Simulation summary

* Mo3WSe4S4 (space group No. 156): r2SCAN+rVV10 bulk elastic modulus 55 GPa
* GaNa3Se3 (space group No. 14): r2SCAN+rVV10 bulk elastic modulus 25 GPa
* AlLa (space group No. 63): r2SCAN bulk elastic modulus 55 GPa
* BiCa2O4 (space group No. 55): r2SCAN bulk elastic modulus 112 GPa
* ZnAuCuTi (space group No. 216): r2SCAN bulk elastic modulus 148 GPa
* C2H9CoNO7P2 (space group No. 2): r2SCAN+U+rVV10 bulk elastic modulus 42 GPa
* Ni4Fe3 (space group No. 71): r2SCAN bulk elastic modulus 194 GPa
* BaMg4Sn8 (space group I4/mmm): r2SCAN bulk elastic modulus 44 GPa
* Nb4Ti2C3S3 (space group No. 15): r2SCAN bulk elastic modulus 195 GPa
* AgCa3 (space group No. 63): r2SCAN bulk elastic modulus 24 GPa
* RuRhTe4 (space group No. 14): r2SCAN bulk elastic modulus 110 GPa
* Ga2ZnPdY (space group No. 119): r2SCAN bulk elastic modulus 102 GPa